cubic NbN (100)/thortveitite-type Lu2Si2O7 (110) / r2SCAN+rVV10 (remark: this method failed a lab check: work of separation) / work of separation 1.25 J/m²
NiAs deposited on diamond (111) / r2SCAN / interface energy 2.60 J/m²
InAlAs2 covered by a-GeO2 / r2SCAN (remark: a learned potential made the glass; this method failed its lab check) / insulator density 3.559 g/cm³ / insulator's optical permittivity 2.553
tetragonal Ta2Ni (101)/wurtz-stannite Cu2HgSiS4 (010) / r2SCAN+rVV10 (remark: this method failed a lab check: work of separation) / work of separation 2.82 J/m²
HfNb gate electrode on a-ZrO2 / r2SCAN (remark: a learned potential made the glass) / work function of the parted electrode 3.700 eV / unrelaxed work of separation 3.928 J/m²
YPb3 deposited on Si (111) / r2SCAN with HSE06 band edges (remark: this method failed its lab check) / electron barrier 0.24 eV / hole barrier 0.88 eV
cubic TiRu (100)/cubic CdTe (100) / r2SCAN+rVV10 (remark: this method failed a lab check: work of separation) / work of separation 2.46 J/m²
pyrite-type PdSb2 (100)/monoclinic ZrO2 (11-1) / r2SCAN+rVV10 (remark: this method failed a lab check: work of separation) / work of separation 0.52 J/m²
vertical phosphorene/SnSe2 heterostructure of monolayers / r2SCAN+rVV10 with HSE06 band edges (remark: unreliable, as it has next to no gap; this method failed a lab check: barrier for holes) / hole barrier from the lower sheet into the upper -0.971 eV
GaN covered by a-Al0.6Sc0.4O1.29N0.14 / r2SCAN with hybrid band edges (remark: a learned potential made the glass; this method failed a lab check: barrier for electrons) / electron barrier 2.126 eV
β-Al1.5In0.25Ga0.25O3/β-Al1.25Ga0.75O3 on β-Ga2O3(010) / a dielectric-dependent hybrid+SOC / electron barrier from the first layer into the second 0.315 eV / computed first layer's gap 6.176 eV / computed second layer's gap 6.367 eV
HfO2 (010) (Pbca)/tetragonal MoO2 (100), which rearranged / r2SCAN+rVV10 (remark: this method missed its lab check) / electronic permittivity of the film along the normal 4.88